Simulation summary

crystal & symmetry & case & method & remark & result \\
\hline
Hg6S2SeTe3 & P3m1 & - & PBEsol & - & lowest optical-branch frequency at the BZ center (negative for an imaginary mode) 12.91 cm⁻¹ \\
AlIn$_3$P$_3$Sb & Cm, No. 8 & - & PBEsol & - & lowest optical-branch frequency at the BZ center (negative for an imaginary mode) 33.95 cm⁻¹ \\
Co$_2$NbTaSi$_2$ & P-4m2, No. 115 & (001) plane strained biaxially by +1.5%, remaining dimensions unchanged & r2SCAN & - & lowest optical-branch frequency at the BZ center (negative for an imaginary mode) 143.8 cm⁻¹; direction-averaged optical dielectric constant 19.35; polarization-averaged long-wavelength refractive index 4.399 \\
MnSr$_2$TeO$_6$ & I4/m, No. 87 & - & r2SCAN & not the ground state & lowest optical-branch frequency at the BZ center (negative for an imaginary mode) -40.82 cm⁻¹ \\
NbTiSi & I4/mmm & on the lattice of HfTiSi & r2SCAN & - & lowest optical-branch frequency at the BZ center (negative for an imaginary mode) 105.0 cm⁻¹ \\
3R-molybdenum diselenide & - & +1.5% axial strain in the [11-20] direction & rev-vdW-DF2 & - & lowest optical-branch frequency at the BZ center (negative for an imaginary mode) 163.9 cm⁻¹ \\
VPt & P4/mmm & +4.5% biaxial strain in the (100) plane, other dimensions held & PBEsol & - & lowest optical-branch frequency at the BZ center (negative for an imaginary mode) 127.1 cm⁻¹ \\
NbTaCs$_2$O$_6$ & R3m, No. 160 & - & PET-OMAD-S (machine-learned potential) & - & lowest optical-branch frequency at the BZ center (negative for an imaginary mode) 119.5 cm⁻¹ \\
In$_4$ZrY & F-43m, No. 216 & - & PBEsol & - & lowest optical-branch frequency at the BZ center (negative for an imaginary mode) -28.73 cm⁻¹ \\
Hf$_2$BiNaO$_6$ & R3, No. 146 & +1% axial strain in the [11-20] direction & PBEsol & - & lowest optical-branch frequency at the BZ center (negative for an imaginary mode) 101.5 cm⁻¹; direction-averaged optical dielectric constant 5.086; polarization-averaged long-wavelength refractive index 2.255 \\
Al$_2$GaLa$_2$Ge & P-6m2, No. 187 & - & rev-vdW-DF2 & doubtful: the pseudopotential, basis or grid may have caused an error & lowest optical-branch frequency at the BZ center (negative for an imaginary mode) -127.8 cm⁻¹ \\
Ag$_4$Cl$_3$Br & I-42m, No. 121 & - & GFN1-xTB (tight binding) & - & lowest optical-branch frequency at the BZ center (negative for an imaginary mode) 41.72 cm⁻¹ \\
AgYSrSSe$_2$ & Cmcm, No. 63 & - & r2SCAN & - & lowest optical-branch frequency at the BZ center (negative for an imaginary mode) 54.47 cm⁻¹; orientation-averaged phonon thermal conductivity at 300 K 1.573 W/mK; Tr(κ$_L$)/3 at 300 K with zero isotopic mass variance 1.582 W/mK \\
K2Mg2AsBi & P4mm & - & r2SCAN & - & lowest optical-branch frequency at the BZ center (negative for an imaginary mode) 79.76 cm⁻¹; orientation-averaged phonon thermal conductivity at 300 K 2.408 W/mK; basal-plane (⊥ c) lattice thermal conductivity at T = 300 K 3.101 W/mK; c-axis lattice thermal conductivity at 300 K 1.020 W/mK; Tr(κ$_L$)/3 at 300 K with zero isotopic mass variance 2.430 W/mK \\
PtKO$_6$I & P312, No. 149 & (11-20) biaxial strain, ε = +1.5% & PBEsol & - & lowest optical-branch frequency at the BZ center (negative for an imaginary mode) 92.26 cm⁻¹; direction-averaged optical dielectric constant 4.237; polarization-averaged long-wavelength refractive index 2.058 \\
ZrTaAlC & P-6m2 & - & PBEsol & - & lowest optical-branch frequency at the BZ center (negative for an imaginary mode) 65.55 cm⁻¹; ρ$_{ab}$ (phonon-limited, 300 K) 30.90 uOhm cm; phonon-induced electrical resistivity in the c direction at 300 K 46.35 uOhm cm; electron-phonon interaction constant lambda 0.412; electronic mean free path ℓ at 300 K 6.179 nm \\